Q: What does r²SCAN+U give for CoReO4 [No. 65]?
A: The formation energy is -1.64 eV/atom.

Q: What does r2SCAN give for Ca4GeBi [No. 15]?
A: The formation energy is -0.73 eV/atom.

Task: estimate the r2SCAN result for Ga5Al7 [No. 12].
Answer: formation energy 0.09 eV/atom

Q: What does r2SCAN give for CrCo2B4 [No. 71]?
A: The formation energy is -0.31 eV/atom.

Task: estimate the r2SCAN result for SrFeAl4 [No. 51].
Answer: formation energy -0.23 eV/atom

Q: What does r2SCAN give for Yb3Pd4 [No. 148]?
A: The formation energy is -0.82 eV/atom.

Task: estimate the r2SCAN result for Ca5ZnPb3 [No. 193].
Answer: formation energy -0.59 eV/atom

Task: estimate the r2SCAN result for Mo3Rh3Pt2 [No. 47].
Answer: formation energy -0.24 eV/atom

Q: What does r2SCAN give for Ba2MgAg3Ga4 [No. 115]?
A: The formation energy is -0.30 eV/atom.

Q: What does r2SCAN give for Ti3PdZn6 [No. 11]?
A: The formation energy is -0.25 eV/atom.

Q: What does r2SCAN give for SrMgAu11 [No. 12]?
A: The formation energy is -0.32 eV/atom.

Task: estimate the r2SCAN result for Pd8ZnSb2 [Immm].
Answer: formation energy -0.42 eV/atom

Q: What does r²SCAN+rVV10 give for C24H24FeN6O2S2 [P-1]?
A: The formation energy is -0.08 eV/atom.

Q: What does r2SCAN give for La4GeSi [No. 59]?
A: The formation energy is -0.59 eV/atom.

Q: What does r2SCAN give for Co3Be2Ge [No. 164]?
A: The formation energy is -0.21 eV/atom.

Task: estimate the r2SCAN result for ScZrRh [No. 63].
Answer: formation energy -0.65 eV/atom